DFT-r2SCAN run on AlCuSeS [Cc], (010) surface, top layer AlSeS, then Cu, from the bulk band edges finished: CBM depth below vacuum = 3.51 eV
DFT-r2SCAN run on Cr2MnSe4 [C2/m], (20-1) surface, top layer Se, then Cr, from the bulk band edges finished: CBM depth below vacuum = 4.62 eV
DFT-HSE06 run on MgCdZn2Te4 [I-42m], (110) surface, ending in MgCdTe2 over Zn2Te2, from the bulk band edges finished: CBM depth below vacuum = 3.50 eV
DFT-r2SCAN run on Y4GeO8 [Pnma], (110) surface, top layer YO, then O, from the bulk band edges finished: CBM depth below vacuum = 0.52 eV
DFT-HSE06 run on Li2ZnSnSe4 [Pc], (010) surface, ending in LiZnSe2 over LiSnSe2, from the bulk band edges finished: CBM depth below vacuum = 3.94 eV
r2SCAN+rVV10 run on ordered GaSb0.25As0.75 [P-43m], (110) surface, top layer Ga2SbAs, then Ga2As2, from the bulk band edges finished: CBM depth below vacuum = 4.50 eV
r2SCAN+rVV10 run on SnAg2SrSe2S2 [C2], (10-1) surface, top layer SeS, then Ag, from the bulk band edges finished: CBM depth below vacuum = 4.59 eV
DFT-r2SCAN run on olivine-type HoNaGeO4, (101) surface, top layer a half layer of Na, then 3 O, from the bulk band edges (remark: 4f levels left out) finished: CBM depth below vacuum = 1.13 eV
DFT-HSE06 run on LuNbO4 [P2/c], (001) surface, ending in O over O and LuNb, from the bulk band edges finished: CBM depth below vacuum = 3.61 eV
DFT-HSE06 run on löllingite (iron diarsenide), (110) surface, top layer As, then As and 2 Fe, from the bulk band edges finished: CBM depth below vacuum = 4.52 eV
DFT-r2SCAN run on silver aluminium selenide [R-3m], (01-18) surface, top layer Se, then AgAl, from the bulk band edges finished: CBM depth below vacuum = 4.93 eV
DFT-HSE06 run on ordered ZnSe0.5S0.5 [P3m1], (01-12) surface, top layer a half layer of Zn, then S, from the bulk band edges finished: CBM depth below vacuum = 3.69 eV
DFT-r2SCAN run on NiCa2N2 [I4/mmm], (101) surface, top layer Ca, then N, from the bulk band edges finished: CBM depth below vacuum = 1.46 eV
DFT-HSE06 run on Ba6As2PN [P21/c], (011) surface, ending in half a plane of Ba over BaAs, from the bulk band edges finished: CBM depth below vacuum = 1.18 eV
DFT-HSE06 run on GaZn3AgS5 [P1], (021) surface, top layer AgZn3GaS4, then S, from the bulk band edges finished: CBM depth below vacuum = 3.65 eV
DFT-r2SCAN run on BiKRb2F6 [Fm-3m], (100) surface, top layer F, then 2 Rb, from the bulk band edges finished: CBM depth below vacuum = 0.67 eV
DFT-r2SCAN run on Os2La3O10 [C2/m], (110) surface, top layer a half layer of La, then O and O, from the bulk band edges finished: CBM depth below vacuum = 3.38 eV
DFT-r2SCAN run on Zn3SeS2 [Cc], (13-3) surface, ending in Zn3SeS2 over Zn3SeS2, from the bulk band edges finished: CBM depth below vacuum = 3.80 eV
r2SCAN+rVV10 run on Bi2Ca2Ba2O [I4/mmm], (210) surface, top layer Bi2Ca2Ba2O, then Bi2Ca2Ba2O, from the bulk band edges finished: CBM depth below vacuum = 2.70 eV
DFT-r2SCAN run on ordered Hg0.25Zn0.75S [Pmn21], (110) surface, top layer S, then Zn and S, from the bulk band edges finished: CBM depth below vacuum = 4.34 eV
r2SCAN+rVV10 run on dithallium tritelluride [C2/c], (100) surface, top layer a half layer of Te, then Tl, from the bulk band edges finished: CBM depth below vacuum = 3.95 eV
DFT-HSE06 run on SnIn2ZnSb4 [I-42m], (001) surface, top layer a half layer of In, then 2 Sb, from the bulk band edges finished: CBM depth below vacuum = 4.04 eV
DFT-HSE06 run on Al2(CN2)3 [R-3c], (11-20) surface, ending in CN4 over 2 C, from the bulk band edges finished: CBM depth below vacuum = 4.05 eV
r2SCAN+rVV10 run on Hg3K2Ge2S8 [C2], (10-1) surface, top layer 2 S, then 2 S and Ge, from the bulk band edges finished: CBM depth below vacuum = 4.03 eV